Calculations on Mn2BrCl4 (Fdd2) with r2SCAN+U+rVV10 yield a formation energy of -1.27 eV per atom. Calculations on Ca2 Cd1 O6 Os1 (R3, #146) with r2SCAN meta-GGA yield a formation energy of -2.05 eV per atom. With r2SCAN+rVV10, we obtain for Be1 Ge1 K2 Se4 (I-4, #82) a formation energy of -0.97 eV per atom. With r2SCAN meta-GGA, we obtain for Ag6 Ga4 Mg1 (P-6m2, #187) a formation energy of -0.01 eV per atom. Calculations on Cu3 In3 Se8 Si1 (P-4, #81) with r2SCAN+rVV10 yield a formation energy of -0.53 eV per atom. With r2SCAN meta-GGA, we obtain for Ag3 Sc4 Zn2 (C2/m, #12) a formation energy of -0.25 eV per atom. With r2SCAN meta-GGA, we obtain for VRh4Zn2Ge (P4/mmm) a formation energy of -0.52 eV per atom. Calculations on Al3 Mg1 Y2 Zn4 (P-4m2, #115) with r2SCAN meta-GGA yield a formation energy of -0.38 eV per atom.